Cl on Se's site next to a vacancy of Se in 2H-WSe2 (space group P63/mmc) (2H polytype, at the measured lattice, charge +1) was studied in DFT (r2SCAN) (remark: such values missed their lab check, which had only other elements), where its initial-state W 4f binding-energy shift from the perfect crystal (mean over 3 atoms 1.8 Å from the defect's centre) equals 0.72 eV and its initial-state Se 3d binding-energy shift from the perfect crystal (mean over 12 atoms 3.6 Å from the defect's centre) equals 0.48 eV.